According to DFT-r2SCAN, Mg₂Si₂AsP₃ in C2 has an elastic stiffness C46 of 5.6 GPa. At the DFT-r2SCAN level, Zn₅Au₅Ba₂ in Pmmm shows a mean atomic volume of 21.1 A^3/atom. According to DFT-r2SCAN, ZnAu₂Mg in Fm3̄m has an unscreened Drude plasma energy of 8.82 eV, a plasmonic figure of merit −ε′/ε″ at 633 nm of 0.69, a solar absorptance at zero transmittance of 17 %, a visible light transmission (VLT) through a 10 nm film of 17 % and an average imaginary part of the interband relative permittivity (800–2500 nm) of 26. At the DFT-r2SCAN level, Cr₃V in Cmcm shows a mean atomic volume of 12.9 A^3/atom. At the r2SCAN+U level, Cr₂ZnCuBa₂F₁₄ in C2/c shows a ΔE_hull of 17 meV/atom and a crystal density of 4.94 g/cm³. At the DFT-r2SCAN level, Zn₂Ni₄Mn₂C in I4/mmm shows a mean Bader atomic volume of manganese of 10.5 Å³, a mean Bader atomic volume of nickel of 12.0 Å³, a mean Bader atomic volume of zinc of 12.2 Å³ and a mean Bader atomic volume of carbon of 8.6 Å³. At the DFT-r2SCAN level, Ir₇La₄Ge₆ in Im3̄m shows a lightness in the CIE L*a*b* color space of 78, a colour parameter a* of -1, a colour coordinate b* of 2 and a metric chroma C*ab of 2. According to DFT-r2SCAN, RbIO₂F₂ in Pca2₁ has a mean Bader atomic volume of rubidium of 26.5 Å³, a mean Bader atomic volume of iodine of 15.9 Å³, a mean Bader atomic volume of oxygen of 18.4 Å³ and a mean Bader atomic volume of fluorine of 17.0 Å³. According to r2SCAN+U, PaNpVO6 in P-31c has a mean Bader effective charge QB of Pa of 2.93 e, a mean Bader effective charge QB of Np of 2.61 e, a mean Bader effective charge QB of V of 1.97 e and a mean Bader effective charge QB of O of -1.25 e. At the DFT-r2SCAN level, Pt₂Zr₂Sr in I4/mmm shows a density of states at the Fermi level of 0.52 per eV per atom. According to DFT-r2SCAN, TaBi₂LaO₇ in Imma has a magnitude of the Ta quadrupole coupling constant of 1116 MHz and a highest Ta NQR frequency of 239 MHz. At the DFT-r2SCAN level, ZnBa₂Si in P2₁/m shows an occupation n_5p per Ba atom of 6.0, an occupied Ba 5p band center relative to the Fermi level of -14.20 eV, an occupation n_3d per Zn atom of 10, an occupied Zn 3d band center relative to the Fermi level of -7.32 eV, an occupation n_3p per Si atom of 4.3 and an occupied Si 3p band center relative to the Fermi level of -1.55 eV.